HfNiAs [P63/mmc] was studied in PET-OMat-S (machine-learned potential), where its atomic volume equals 15.8 Å³ per atom.
Within DFT (LDA), SnBr₂I₂ [C2/c, No. 15] is found to have a bulk modulus K of 10 GPa.
Within hybrid DFT (HSE06), LaSc₂O₄I [P4/mmm, No. 123] is found to have an atomic volume of 17.2 Å³ per atom.
MoSi2-type Ti₂Pd was studied in PET-OMat-S (machine-learned potential) (remark: without LO-TO splitting), where its highest Γ-point phonon frequency equals 310 cm-1.
MgBiSbF₁₂ [P1, No. 1] (+1.5% biaxial strain parallel to (001)) was studied in DFT (LDA), where its calculated minimum direct band gap equals 2.842 eV.
Y3Ru2Ni [P4/mmm] was studied in hybrid DFT (HSE06) (remark: doubtful), where its density of electronic states g(E) within roughly 0.2 eV on either side of the Fermi level equals 0.340 states/eV per atom.
Within DFT (r2SCAN), BaVNiAs₂ [I4̄m2, No. 119] (at the lattice parameters of BaVNiP₂) (remark: without LO-TO splitting) is found to have a highest Γ-point phonon frequency of 340 cm-1.
Rb₂AuCl [Cmcm, No. 63] was studied in r²SCAN+SOC, where its atomic volume equals 36.6 Å³ per atom.
Within MACE-MPA-0 (machine-learned potential), MgCd2Hg2Te5 [Imm2] is found to have an atomic volume of 36.5 Å³ per atom.
PbAs₂S₄ [R3̄m, No. 166] was studied in rVV10, where its calculated Eg equals 0.70 eV.
CuGaSn [P4/nmm, No. 129] was studied in SOGGA (remark: doubtful: it includes the strain energy of another functional's geometry), where its formation energy from the elements equals -0.05 eV atom⁻¹.
Within TPSS, Sr₂AuSb [Fm3̄m, No. 225] is found to have a formation energy from the elements of -0.93 eV atom⁻¹.
Within r²SCAN-L, TiNi₄ [I4/m, No. 87] is found to have a formation energy from the elements of -0.28 eV atom⁻¹.
VRu₂Zn [P4/mmm, No. 123] (ε_[110] = -1%, uniaxial) was studied in PET-MAD-S 1.6 (machine-learned potential) (remark: without LO-TO splitting), where its highest Γ-point phonon frequency equals 284 cm-1.
CrB-type VB (ε_[010] = -1.6%, uniaxial) was studied in DFT (PBEsol), where its lowest optical-branch frequency at the BZ center (negative for an imaginary mode) equals 289.5 cm-1.
Within HSE06+D3(BJ), AlBr₂I [P1̄, No. 2] (under 2 GPa) (remark: without LO-TO splitting) is found to have a highest Γ-point phonon frequency of 472 cm-1.
B₆P [R3̄m, No. 166] was studied in DFT (LDA), where its hole effective mass mh* harmonically averaged over directions equals 0.752 mₑ.
Within hybrid DFT (HSE06), Ag₃TeF [R3, No. 146] is found to have a calculated Eg of 1.17 eV.
Cd4Hg2S3TeSe2 [Cm] (-2.4% biaxial strain in the (001) plane) was studied in GW (G0W0 from r²SCAN), where its calculated Eg equals 0.61 eV.
SrPtCuZn [R3m, No. 160] (ε_[11̄00] = +0.8%, uniaxial) was studied in DFT (PBEsol), where its lowest optical-branch frequency at the BZ center (negative for an imaginary mode) equals 68.70 cm-1.
K₂Ag₂ThS₄ [C2/m, No. 12] (+1.6% axial strain along [100] at fixed cross-section) was studied in B3PW91, where its calculated Eg equals 2.84 eV.
Within DFT (PBEsol), Cu₃Ir₄Ge₂ [P3̄m1, No. 164] (at the lattice parameters of Cu₃Co₄Ge₂) is found to have a density of electronic states g(E) within roughly 0.2 eV on either side of the Fermi level of 0.457 states/eV per atom.
Within OFR2, LaCo₂GeP [I4mm, No. 107] (remark: doubtful: it includes the strain energy of another functional's geometry) is found to have a formation energy from the elements of -0.84 eV atom⁻¹.
In₅N₄P [R3m, No. 160] was studied in WC, where its calculated Eg equals 0.00 eV.
InGa₂Al₂P₅ [Imm2, No. 44] was studied in GFN1-xTB (tight binding), where its Hill-averaged shear modulus GH equals 35.04 GPa, its Young's modulus E in the Hill approximation equals 90.34 GPa, its Voigt-Reuss-Hill Poisson ratio ν_VRH equals 0.289, its HV (empirical estimate) equals 5.291 GPa, its aggregate compressional wave velocity VP equals 5.895 km s⁻¹ and its polycrystalline transverse sound velocity equals 3.211 km s⁻¹.
Within DFT (PBEsol), NiZnAl [Imma, No. 74] (remark: without LO-TO splitting) is found to have a highest Γ-point phonon frequency of 385 cm-1.
Within PET-OMat-S (machine-learned potential), Ga₃AlAsBi₃ [Pmm2, No. 25] (remark: without LO-TO splitting) is found to have a highest Γ-point phonon frequency of 291 cm-1.
Within DFT (r2SCAN), La2TeSeO6F2 [P1] (remark: doubtful) is found to have an effective mass of electrons of 2.35 mₑ.
Within DFT (r2SCAN), TiGeO4 [Pmma] (2 + 2 superlattice) is found to have a mass density of 4.645 g/cm³, an average nearest-neighbour interatomic distance of 1.897 Å, an a-axis length of 3.743 Å, a lattice constant b of 3.704 Å, a c-axis lattice parameter of 9.516 Å and an average distance from Ti to its 6 nearest neighbors of 1.950 Å.
Ag2TiSe3 [Imm2] was studied in mTASK, where its calculated minimum direct band gap equals 1.659 eV.
Within optB86b-vdW, NbPSe [Immm, No. 71] is found to have a density of electronic states g(E) within roughly 0.2 eV on either side of the Fermi level of 0.519 states/eV per atom.
MoV₂B₆ [P6/mmm, No. 191] was studied in rMGGAC, where its calculated Eg equals 0.00 eV.